Calculated properties

We ran optB88-vdW//r2SCAN+rVV10 on pentakis(dimethylamido)tantalum adsorbed on clean distorted cubic-phase TaN(100) (cell footprint 1.54 nm²) (remark: not checked against measurements; its electronic state is in doubt; the adsorbed molecule has a nearly broken bond; the ideal slab's distortion is peculiar to this cell) and found that its adsorption energy of the intact molecule, negative when bound is -2.47 eV.

When the reaction O-H* + HfCl4 → O-HfCl3* + HCl at a full inhibitor layer of pyridine (bound by pyridine → C5H4N* + H*; 2.0 per nm²) on amorphous MoO3 with 4.1 OH per nm² (a model of molybdenum's native oxide) (1.46 nm² cell) is calculated with rev-vdW-DF2//r2SCAN+rVV10 (remark: not checked against measurements; a structure isn't fully relaxed; one patch of a glass that a learned potential made), the reaction energy from the separated reactants to the adsorbed products is -1.40 eV.

When the reaction C4H9S* → C4H9* + S* at a full inhibitor layer of butanethiol (bound by BuSH → C4H9S* + ½ H2; 5.4 per nm²) on clean platinum (111) surface (cell footprint 1.67 nm²) is calculated with optB88-vdW//r2SCAN+rVV10 (remark: r2SCAN+rVV10 missed its lab check on layers' densities and losses; the products may lie far above their lowest places; the reference surface relaxed to a lower form), the reaction energy before product desorption is 0.09 eV.

When the reaction [C6H6N]* + MoO2Cl2 → Cl* + [C6H6N]MoO2Cl at a full inhibitor layer of aniline (bound by aniline + OH* → C6H6N* + H2O; 3.3 per nm²) on hydroxylated hexagonal La2O3(0001), with 10.0 OH per nm² (1.20 nm² cell, gas at 10 Pa) is calculated with transition-state theory on optB88-vdW//r2SCAN+rVV10 (remark: not checked against measurements; from a constrained structure, not a true saddle; other bonds change too; the constraint may raise the top; the slab has a lower form; the surface has many forms, and lower ones may exist; with estimated vibrations), the log k_b (base 10, backward reaction, s⁻¹) at 400 °C is 2.7.

When the reaction O-[C3H9Si]* + GaMe3 → O-GaMe2* + [C3H9Si]Me (GaMe3 = trimethylgallium) at a full inhibitor layer of (dimethylamino)trimethylsilane (bound by SiMe3(NMe2) + H* → SiC3H9* + C2H7N; 2.5 per nm²), less one molecule per cell, on non-crystalline HfO2 with 6.7 surface OH groups per square nanometer (surface cell area 1.19 nm², p = 10 Pa) is calculated with transition-state theory on r2SCAN+rVV10 (remark: not checked against measurements; one patch of a glass that a learned potential made; with estimated vibrations), the log10 of the attempt frequency for reaction from the adsorbed state in s⁻¹ at 250 °C is 13.1 and the log10 of the forward rate constant from the adsorbed state (s⁻¹) at 250 °C is -9.6.

We ran transition-state theory on HSE06-D3(BJ)//r2SCAN+rVV10 on the reaction [C2H3O2]* + MoCl5 → Cl* + [C2H3O2]MoCl4* at a full inhibitor layer of acetic acid (bound by AcOH + OH* → C2H3O2* + H2O; 3.9 per nm²) on amorphous Ta2O5 with 4.7 OH per nm² (1.27 nm² cell, gas at 10 Pa) (remark: not checked against measurements; from a constrained structure, not a true saddle; in the adsorbed product the ligand only bridges to the surface; one patch of a glass that a learned potential made; other bonds change too; the product can fall back, so it assumes a further step that takes 1 s; the slab has a lower form; with estimated vibrations) and found that its base-10 logarithm of the per-site net rate in s⁻¹ at 400 °C, assuming no competing reactions is -1.9.

We ran r2SCAN+rVV10 on the reaction HfCp(OMe)3 → Hf(C5H5)(OMe)2* + OMe* (HfCp(OMe)3 = (cyclopentadienyl)trimethoxohafnium) at a full inhibitor layer of acetic acid (bound by AcOH → C2H3O2* + ½ H2; 6.7 per nm²) on clean copper (111) surface (cell footprint 1.48 nm²) (remark: not checked against measurements; an unconfirmed saddle; the inhibitors move aside, over an unknown barrier) and found that its E_TS − E(separated reactants) is 1.39 eV, its energy barrier with respect to the adsorbed state is 1.90 eV and its ΔE_TS = E_TS(with inhibitor) − E_TS(without inhibitor), best site on each surface is 2.14 eV.

When WF6 adsorbed on a full inhibitor layer of butanethiol (bound by BuSH → C4H9S* + ½ H2; 6.1 per nm²), less one molecule per cell, on bare W(110) (1.48 nm² cell, gas at 10 Pa) is calculated with transition-state theory on rev-vdW-DF2//r2SCAN+rVV10 (remark: not checked against measurements; the inhibitors move aside, over an unknown barrier; the reference layer relaxed to a lower form; with estimated vibrations), the log10 θ_eq of the intact molecule at 400 °C, neglecting reactions is -3.5.

When MoCl5 adsorbed on a full inhibitor layer of 3-hexyne (bound by hexyne → C6H9* + H*; 2.6 per nm²), less one molecule per cell, on clean C54-TiSi2(001) (cell footprint 1.57 nm²) is calculated with transition-state theory on optB88-vdW//r2SCAN+rVV10 (remark: not checked against measurements; the slab has a lower form; with estimated vibrations), the Arrhenius E_a for molecular desorption at 400 °C is 5.73 eV, the log10 of the rate constant for non-dissociative desorption in s⁻¹ at 250 °C is -35.8, the log10 of the rate constant for non-dissociative desorption in s⁻¹ at 400 °C is -23.5 and the log10 of the rate constant for non-dissociative desorption in s⁻¹ at 550 °C is -15.7.

When the reaction Si(OH)(OtBu)3 → Si(OtBu)3* + OH* (Si(OH)(OtBu)3 = tris(tert-butoxy)(hydroxy)silane) at a full inhibitor layer of aniline (bound by aniline → C6H6N* + ½ H2; 2.6 per nm²), less one molecule per cell, on bare Mo(110) (1.54 nm² cell) is calculated with optB88-vdW//r2SCAN+rVV10 (remark: not checked against measurements; from a constrained structure, not a true saddle), the E_TS − E(separated reactants) is 0.24 eV, the energy barrier with respect to the adsorbed state is 1.82 eV and the ΔE_TS = E_TS(with inhibitor) − E_TS(without inhibitor), best site on each surface is 1.96 eV.

When the reaction O-[C6H11]* + MoO2Cl2 → O-MoOCl2(O[C6H11])* at a full inhibitor layer of 3-hexyne (bound by hexyne + H* → C6H11*; 2.8 per nm²), less one molecule per cell, on Co native oxide surface model: wurtzite CoO(0001), 5.7 OH/nm², all bridging (surface cell area 1.40 nm², p = 10 Pa) is calculated with transition-state theory on r2SCAN+rVV10 (remark: not checked against measurements; an unconfirmed saddle; its electronic state is in doubt; with estimated vibrations), the log10 of the attempt frequency for reaction from the adsorbed state in s⁻¹ at 400 °C is 13.2 and the log10 of the forward rate constant from the adsorbed state (s⁻¹) at 400 °C is -1.6.

When the reaction O-H* + Ru(tmm)(CO)3 → O-Ru(CO)3(tmm·H)* (Ru(tmm)(CO)3 = tricarbonyl(trimethylenemethane)ruthenium) at a full inhibitor layer of pyridine (bound by pyridine → pyridine*; 1.9 per nm²) on amorphous RuO2 film on Ru(0001) bearing 3.8 OH/nm² (model of the native oxide on Ru) (surface cell area 1.57 nm², p = 10 Pa) is calculated with transition-state theory on optB88-vdW//r2SCAN+rVV10 (remark: not checked against measurements; its electronic state is in doubt; one patch of a glass that a learned potential made; the product can fall back, so it assumes a further step that takes 1 s; the reference layer relaxed to a lower form; with estimated vibrations), the base-10 logarithm of the per-site net rate in s⁻¹ at 150 °C, assuming no competing reactions is -5.5, the base-10 logarithm of the per-site net rate in s⁻¹ at 250 °C, assuming no competing reactions is -6.6 and the base-10 logarithm of the per-site net rate in s⁻¹ at 350 °C, assuming no competing reactions is -7.7.

We ran transition-state theory on rev-vdW-DF2//r2SCAN+rVV10 on the reaction HfCp2Me2 → C12H15Hf* + H* (by C-H scission; HfCp2Me2 = bis(cyclopentadienyl)dimethylhafnium) at a full inhibitor layer of acetylacetone (enol) (bound by Hacac → C5H7O2* + ½ H2; 2.5 per nm²) on clean ruthenium (0001) surface (surface cell area 1.57 nm², p = 10 Pa) (remark: not checked against measurements; assumes that the H is carried off; the inhibitors move aside, over an unknown barrier; with estimated vibrations) and found that its base-10 logarithm of the per-site net rate in s⁻¹ at 150 °C, assuming no competing reactions is -11.0, its base-10 logarithm of the per-site net rate in s⁻¹ at 250 °C, assuming no competing reactions is -9.6 and its base-10 logarithm of the per-site net rate in s⁻¹ at 350 °C, assuming no competing reactions is -8.6.

When (cyclopentadienyl)tris(dimethylamido)zirconium adsorbed on a full inhibitor layer of (dimethylamino)trimethylsilane (bound by SiMe3(NMe2) + H* → SiC3H9* + C2H7N; 2.8 per nm²), less one molecule per cell, on amorphous SiO2 with 4.1 OH per nm² (1.45 nm² cell) is calculated with transition-state theory on r2SCAN+rVV10 (remark: not checked against measurements; one patch of a glass that a learned potential made; the slab has a lower form; with estimated vibrations), the Arrhenius E_a for molecular desorption at 250 °C is 0.63 eV, the log10 of the prefactor of molecular desorption in s⁻¹ at 250 °C is 19.0, the log10 of the rate constant for non-dissociative desorption in s⁻¹ at 150 °C is 11.5 and the log10 of the rate constant for non-dissociative desorption in s⁻¹ at 250 °C is 13.0.

We ran transition-state theory on rev-vdW-DF2//r2SCAN+rVV10 on MoCl5 adsorbed on a full inhibitor layer of phenylphosphonic acid (bound by PhPO3H2 → PC6H6O3* + ½ H2; 4.5 per nm²) on clean TiN(100) (surface cell area 1.78 nm², p = 10 Pa) (remark: not checked against measurements; each molecule is taken to wait as the bound ion; the adsorbed precursor is ionized, so this holds only at about one per cell; with estimated vibrations) and found that its log10 θ_eq of the intact molecule at 400 °C, neglecting reactions is -2.7.

We ran transition-state theory on rev-vdW-DF2//r2SCAN+rVV10 on MoCl5 adsorbed on a full inhibitor layer of phenol (bound by phenol → C6H5O* + H*; 1.7 per nm²) on amorphous Si3N4 film surface with NH2 and NH site densities of 4.3 and 4.3 nm⁻², respectively (cell footprint 1.16 nm²) (remark: not checked against measurements; one patch of a glass that a learned potential made; the slab has a lower form; with estimated vibrations) and found that its Arrhenius E_a for molecular desorption at 400 °C is 1.38 eV, its log10 of the rate constant for non-dissociative desorption in s⁻¹ at 250 °C is 5.9, its log10 of the rate constant for non-dissociative desorption in s⁻¹ at 400 °C is 8.9 and its log10 of the rate constant for non-dissociative desorption in s⁻¹ at 550 °C is 10.8.